When a Ga atom (bonded to 5 O; 2.17 Å from the defect) at an O vacancy (charge 0; the missing O was bonded to 2 In and 1 Ga; nearest metals In at 1.7 Å, In at 1.8 Å, Ga at 2.2 Å, Ga at 2.9 Å and In at 3.4 Å) in amorphous InGaZnO4 of low density (5.24 g/cm³) is calculated with HSE06 on r²SCAN geometries (remark: such values missed their lab check; a learned potential made the glass), the ⁷¹Ga C_Q is 11.3 MHz.
When a Ga atom (bonded to 5 O; 2.70 Å from the defect) at interstitial H (charge -1; as a hydroxyl; nearest metals Ga at 2.4 Å, In at 2.4 Å, Ga at 2.4 Å, In at 2.7 Å and Ga at 2.7 Å) in indium gallium oxide (amorphous, 2 In per 1 Ga) is calculated with r2SCAN (remark: such values missed their lab check; a learned potential made the glass; the structure isn't a minimum in HSE06; metals trap two of the electrons, and in HSE06 such forms are almost never as stable as charge +1), the ⁷¹Ga C_Q is -24.5 MHz and the asymmetry η<sub>Q</sub> of the quadrupole coupling tensor is 0.16.
We ran HSE06 on r²SCAN geometries on a Ga atom (bonded to 4 O; 3.96 Å from the defect) at an O vacancy holding one H (charge -1; as H on metal; the missing O was bonded to 1 Ga and 2 Zn; nearest metals Ga at 1.9 Å, Zn at 2.0 Å, Zn at 2.5 Å, Zn at 3.5 Å and Zn at 3.6 Å) in amorphous In-Ga-Zn oxide (In:Ga:Zn = 1:1:4) (remark: such values missed their lab check; a learned potential made the glass; metals trap two of the electrons, and in HSE06 such forms are almost never as stable as charge +1; includes a lasting rearrangement of the glass) and found that its ⁷¹Ga C_Q is 15.6 MHz.
When a Ga atom (bonded to 4 O at 1.83 to 1.90 Å) (the higher in coupling of 2 such) in amorphous-phase Ga<sub>2</sub>O<sub>3</sub> (defect-free, melt-quenched sample 1) is calculated with LAK on r²SCAN geometries (remark: such values missed their lab check; a learned potential made the glass), the ⁷¹Ga C_Q is -20.2 MHz.
We ran LAK on r²SCAN geometries on a Ga atom (neighbours O at 1.85, 1.92, 1.92 and 1.95 Å; H at 1.90 Å; nearest metal In at 2.99 Å; 1.9 Å from the defect) at interstitial H (charge -1; as H on metal; nearest metals Ga at 1.9 Å, In at 2.0 Å, Zn at 2.5 Å, In at 3.0 Å and In at 3.1 Å) in amorphous In-Ga-Zn-O (In:Ga:Zn = 2:1:1) (remark: such values missed their lab check; a learned potential made the glass; usually not the lowest form at this charge) and found that its ⁷¹Ga C_Q is 9.1 MHz and its asymmetry η<sub>Q</sub> of the quadrupole coupling tensor is 0.61.
We ran HSE06 on r²SCAN geometries on a Ga atom (bonded to 4 O at 1.78 to 1.91 Å) in indium gallium oxide (amorphous, 3 In per 1 Ga) (defect-free, melt-quenched sample 2) (remark: such values missed their lab check; a learned potential made the glass) and found that its ⁷¹Ga C_Q is -19.7 MHz.
We ran r2SCAN on a Ga atom (bonded to 4 O; 2.41 Å from the defect) at interstitial H (charge -1; as H on metal; nearest metals Zn at 1.7 Å, Zn at 1.9 Å, Ga at 2.4 Å, Ga at 3.2 Å and Zn at 3.3 Å) in gallium zinc oxide (amorphous, 1 Ga per 1 Zn) (remark: such values missed their lab check; a learned potential made the glass; usually not the lowest form at this charge) and found that its ⁷¹Ga C_Q is -16.2 MHz and its asymmetry η<sub>Q</sub> of the quadrupole coupling tensor is 0.83.
We ran r2SCAN on a Ga atom (bonded to 5 O; 3.51 Å from the defect) at an O vacancy holding one H (charge +1; as H on metal; the missing O was bonded to 3 Ga; nearest metals Ga at 1.8 Å, Ga at 2.2 Å, Ga at 2.4 Å, Ga at 3.3 Å and Ga at 3.5 Å) in gallium zinc oxide (amorphous, 5 Ga per 1 Zn) (remark: such values missed their lab check; a learned potential made the glass; the sign means little, as η is near 1) and found that its ⁷¹Ga C_Q is -8.4 MHz and its asymmetry η<sub>Q</sub> of the quadrupole coupling tensor is 0.94.
We ran LAK on r²SCAN geometries on a Ga atom (bonded to 4 O at 1.82 to 1.95 Å) in amorphous In-Ga-Zn-O (In:Ga:Zn = 1:2:1) (defect-free, melt-quenched sample 3) (remark: such values missed their lab check; a learned potential made the glass) and found that its ⁷¹Ga C_Q is 21.5 MHz.